Calculated properties

compound; space group; case; measured; functional; remark; result
otherwise H-passivated (110) surface of Si; -; band of the Si-H stretch of SiH bonded to three Si (2 modes per cell) at the reacting site after the step Si2H6(g) → SiH3* + SiH3* (at two bonded surface atoms (bare Ge and bare Ge)), cell area 1.3 nm²; -; r2SCAN+rVV10; the product may have lower forms; "harmonic vibrational frequency of the band's lowest mode 2158 1/cm; highest harmonic frequency in the band 2163 1/cm"
CH3C(C)CHC(CH)CH3 adsorbed on Ru(10-15); -; -; -; optB88-vdW//rev-vdW-DF2; the same calculation in rev-vdW-DF2 missed its lab check; formation energy relative to CH4(g) and H2(g) 4.66 eV
OH- and NH-terminated β-Si3N4(0001) (6.0 OH/nm², 6.0 NH/nm²); -; tricarbonyl(2,3-dimethylbutadiene)ruthenium adsorbed, 1.50 nm² periodic slab, gas held at 10 Pa; -; transition-state theory on r2SCAN+rVV10; "not checked against measurements; the slab has a lower form"; log10(θ) at adsorption-desorption equilibrium for the intact molecule, 250 °C, reactions ignored -8.6
amorphous In-Zn-O with In:Zn = 1:3; -; Zn atom (bonded to 5 O at 1.97 to 2.44 Å), defect-free quenched configuration #2; -; r2SCAN meta-GGA; "such values missed their lab check; a learned potential made the glass"; "zinc-67 quadrupolar coupling C_Q 10.2 MHz; EFG asymmetry parameter η 0.23"
single gallium adatom on suspended monolayer TaS2 (1H polytype) without defects; -; adsorption site, 48-atom periodic sheet; -; rev-vdW-DF2; -; work function on the side with the atom 5.59 eV
Fe(O2CH)⁺ + O2CH dissociation channel of isolated Fe(O2CH)2⁺; -; -; -; ωB97M-V//ωB97X-D3(BJ); not checked against measurements; ΔE_diss(0 K) 3.41 eV
aqueous equilibrium C6H7NO6²⁻ ⇌ C6H6NO6³⁻ + H⁺; -; ligand, in any protonation state: nitrilotriacetate; -; r2SCAN-D4/SMD//B3LYP-D4 with 12 explicit outer waters; the method's mean absolute error on like measurements is 2.0 log units; pK_a at 25 °C 11.8
amorphous Ga-Zn-O with Ga:Zn = 1:2; -; "Zn atom (bonded to 4 O; 3.41 Å from the defect) at an O vacancy (charge +2; the missing O was bonded to 2 Ga and 2 Zn; nearest metals Ga at 2.1 Å, Zn at 2.4 Å, Zn at 2.8 Å, Ga at 3.0 Å and Zn at 3.4 Å)"; -; HSE06 on r2SCAN geometries; "such values missed their lab check; a learned potential made the glass; includes a lasting rearrangement of the glass"; zinc-67 quadrupolar coupling C_Q 25.1 MHz
nitrogen-on-oxygen substitutional defect in amorphous indium-gallium-zinc oxide (In:Ga:Zn molar ratio of 1:4:1); -; O site originally coordinated by two Ga at 1.81 and 1.87 Å and one Zn at 1.94 Å; -; r2SCAN meta-GGA; "a learned potential made the glass; not checked against measurements, and a related check on crystals missed; one site in one model"; trap level E_t − E_v (-/+) 0.93 eV
amorphous oxide with a metal composition of In:Ga:Zn = 4:2:3; -; "In atom (bonded to 6 O; 3.99 Å from the defect) at interstitial H (charge -1; as H on metal; nearest metals In at 1.8 Å, Zn at 2.3 Å, In at 2.8 Å, Zn at 3.0 Å and Zn at 3.1 Å)"; -; LAK on r2SCAN geometries; "such values missed their lab check, which had only other elements; a learned potential made the glass; usually not the lowest form at this charge"; ¹¹⁵In NQCC (C_Q) -126 MHz
amorphous oxide with a metal composition of In:Ga:Zn = 2:1:2; -; "O atom (bonded to 1 In and 3 Zn; 3.51 Å from the defect) at interstitial H (charge +1; as a hydroxyl; nearest metals Zn at 2.5 Å, Zn at 2.5 Å, Zn at 2.5 Å, In at 2.6 Å and In at 2.7 Å)"; -; HSE06 on r2SCAN geometries; "such values missed their lab check; a learned potential made the glass; the structure isn't a minimum in HSE06; the sign means little, as η is near 1"; ¹⁷O quadrupole coupling C_Q (eQV_zz/h) -1.38 MHz
amorphous In-Ga-Zn oxide (In:Ga:Zn = 1:3:2); -; "O atom (of a hydroxyl; neighbours Ga at 1.96 Å (which has 4 O), Zn at 1.99 Å (4 O), Zn at 2.14 Å (4 O); H at 1.017 Å; 1.02 Å from the defect) at interstitial H (charge -1; as a hydroxyl; nearest metals Ga at 2.4 Å, Zn at 2.5 Å, Zn at 2.5 Å, Zn at 2.7 Å and Ga at 2.7 Å)"; -; HSE06 on r2SCAN geometries; "such values missed their lab check; a learned potential made the glass; metals trap two of the electrons, and in HSE06 such forms are almost never as stable as charge +1; includes a lasting rearrangement of the glass; the sign means little, as η is near 1"; "¹⁷O quadrupole coupling C_Q (eQV_zz/h) 3.53 MHz; EFG asymmetry parameter η 0.94"
amorphous oxide with a metal composition of In:Ga:Zn = 1:1:4; -; "Zn atom (bonded to 4 O; 3.94 Å from the defect) at an O vacancy holding one H (charge -1; as H on metal; the missing O was bonded to 1 In, 1 Ga and 1 Zn; nearest metals Ga at 2.0 Å, In at 2.1 Å, Zn at 2.4 Å, In at 3.2 Å and Zn at 3.5 Å)"; -; r2SCAN meta-GGA; "not checked against measurements; a learned potential made the glass; it may ionize in a larger cell; metals trap two of the electrons, and in HSE06 such forms are almost never as stable as charge +1; without the cell's charged background, about 0.2 eV higher per unit of positive charge; with the core hole its sign may differ"; "Zn 1s binding energy shift without final-state effects, relative to the Zn average in the defect-free film 0.10 eV; initial-state Zn 1s core-level binding energy shift relative to the same atom in the defect-free structure -0.20 eV"
hydrolysis of the Ge–Ge bond in the SiGe cluster model GeH(GeH3)(SiH3)-GeH3 in aqueous solution; -; in neat water with 3 additional explicit waters, direct route without adduct formation; -; r2SCAN-D4/SMD//B3LYP-D4; "this method missed its lab check; in ωB97M-V/SMD it lies below a neighboring minimum, so is no barrier from that side"; Gibbs free energy of TS2 (Ge–O bond cleavage with H transfer) relative to the separated reactants at 25 °C 154.0 kJ mol⁻¹
gas-phase reaction Zr(OMe)4(OMe2) → Zr(OMe)4 + Me2O; -; -; -; r2SCAN-D4//PBE0-D3(BJ); not checked against measurements; BDE_298 44.0 kJ mol⁻¹
a shorted capacitor of polar (Pca21) HfO2 (001) between TaN(001) electrodes; -; 8 cation planes thick, rock-salt TaN strained to fit the film, abrupt single-domain model, polarization counted from cubic fluorite, planes counted from the interface that the polarization points away from; -; r2SCAN+rVV10; "not checked against measurements; the electrode is strained by up to 6.4%; an electrode reconstructed"; "mean QTAIM charge of the cations in cation plane 7 2.64 e; mean QTAIM charge of the cations in cation plane 8 2.51 e"
O vacancy holding one H in amorphous In-Zn oxide (In:Zn = 5:1); -; avg. over sites; -; HSE06 hybrid DFT; "a learned potential made the glass; not checked against measurements; the RPA puts such levels lower in energy; leaves out sites that trap nothing, so probably too deep for the whole film; some of its traps are shallow in r2SCAN, and may ionise in a larger cell"; "trap depth E_c − E_t (-/+) -1.12 eV; E_CBM − ε(+1/-1), with any energy-lowering hop made in each charge state -1.32 eV"
the gas-phase dissociative electron attachment e⁻ + RuO2Br → RuOBr + O⁻; -; -; -; B2GP-PLYP-D3(BJ)//ωB97X-D3(BJ); "not checked against measurements; a ground state's spin is unsure"; thermochemical threshold at 0 K 4.08 eV
a-SiO2 with a surface OH coverage of 4.1 per nm²; -; (dimethylamino)dimethyl(3,3,3-trifluoropropyl)silane adsorbed, 1.45 nm² supercell; -; transition-state theory on r2SCAN+rVV10; "not checked against measurements; one patch of a glass that a learned potential made; the slab has a lower form"; "Arrhenius E_des for intact molecular desorption at 250 °C 1.08 eV; log10 of the pre-exponential factor for molecular desorption in s⁻¹ at 250 °C 19.5; log10 of the molecular desorption rate constant in s⁻¹ at 150 °C 6.6; log10 of the molecular desorption rate constant in s⁻¹ at 250 °C 9.1; log10 of the molecular desorption rate constant in s⁻¹ at 350 °C 10.8; log10 of the molecular desorption rate constant in s⁻¹ at 450 °C 11.9"
monoclinic hafnium oxide; -; interstitial Li (Li_{i}), in the q = +1 charge state; -; r2SCAN meta-GGA; -; "shortest Li–O interatomic distance 1.81 angstrom; radial force constant of the shortest Li–O pair 4.6 eV/Å²; d(Li–O) for the 2nd closest O atom 1.87 angstrom; bond-stretching force constant between lithium and its 2nd closest oxygen atom 3.1 eV/Å²; d(Li–O) for the 3rd nearest O atom 2.06 angstrom; spring constant for stretching between lithium and the 3rd closest oxygen atom 0.2 eV/Å²"
beta-brass (CuZn); -; -; a = 2.945 Å (CsCl type); r2SCAN meta-GGA; -; unit cell dimension a 2.918 angstrom
(0001) LaF3 surface; -; reaction La(hfac)3* → La vacancy + La(hfac)3(g) at a top La atom (originally bonded to 9 F), 1.33 nm² surface cell; -; HSE06-D3(BJ)//r2SCAN+rVV10; "not checked against measurements; a state may be metastable; crowded by its periodic images"; E_des(etch product) 4.22 eV
polar orthorhombic (Pca2_1) ZrO2, Gd on 6.25% of cation sites, Si on 3.12% of cation sites, compensating O vacancies on 1.56% of O sites; -; at zero stress, single quasirandom Zr29Gd2SiO63 supercell without domain walls, tensor axes: 1 long axis, 3 along P (P = 0 in fluorite); -; DFT (PBEsol); not checked against measurements; "piezoelectric coefficient d31 1.4 pm/V; piezoelectric coefficient d32 -3.1 pm/V; piezoelectric coefficient d15 4.4 pm/V; piezoelectric coefficient d24 16.9 pm/V"
wurtzite GaN; P63mc; Cr on Ga's site, charge +1, spin 1, about C3v symmetry, nucleus: N with 4 Ga at 1.94 to 1.95 Å, 3.75 Å from the atom with the most spin, mean of 6 alike; -; PBEsol on HSE06 geometries; -; "isotropic ¹⁴N hfcc 0.64 MHz; axial part b of the ¹⁴N hyperfine interaction (A∥ = a_iso + 2b) 0.12 MHz; quadrupolar coupling constant C_Q for nitrogen-14 -0.10 MHz; ∫(ρ↑ − ρ↓) dV over the atom's Voronoi cell 0.003 electrons"